- NaBaAsF6 (space group P312): HSE theoretical least direct gap 5.94 eV, theoretical band gap with spin-orbit coupling 5.88 eV
- SnK6I8 (space group Fm-3m, cubic): HSE theoretical least direct gap 3.77 eV, theoretical band gap with spin-orbit coupling 3.52 eV, theoretical least direct gap with spin-orbit coupling 3.62 eV
- SrSiTeO6 (space group P312, trigonal): GW (G0W0@r2SCAN) theoretical least direct gap 6.79 eV, quasiparticle weight at valence top 0.79, quasiparticle weight at conduction bottom 0.84, theoretical band gap with spin-orbit coupling 6.59 eV, theoretical least direct gap with spin-orbit coupling 6.79 eV
- Mn2Ge2O7 (space group C2/m, monoclinic): HSE theoretical least direct gap 2.02 eV
- TaPbSbO6 (space group P-31c, trigonal): HSE theoretical least direct gap 3.00 eV, theoretical band gap with spin-orbit coupling 2.95 eV, theoretical least direct gap with spin-orbit coupling 2.95 eV
- Cs2BaPu3O12 (space group P-1): HSE theoretical least direct gap 2.74 eV
- LaCrTe3 (space group Pnma): HSE theoretical least direct gap 0.37 eV
- HgNa3K3F8 (space group R-3m, rhombohedral): HSE theoretical least direct gap 5.13 eV, theoretical band gap with spin-orbit coupling 5.03 eV, theoretical least direct gap with spin-orbit coupling 5.03 eV
- AgNiC2O6 (space group C2/c, monoclinic): HSE theoretical least direct gap 1.83 eV
- ordered Hg0.25Cd0.75Se (space group P-43m, cubic): HSE theoretical least direct gap 1.06 eV, theoretical band gap with spin-orbit coupling 0.93 eV, theoretical least direct gap with spin-orbit coupling 0.93 eV
- La2O5C (space group Ama2, orthorhombic): HSE theoretical least direct gap 5.49 eV, theoretical band gap with spin-orbit coupling 5.48 eV
- CuBaP (space group P2_13, cubic): r²SCAN theoretical least direct gap 1.21 eV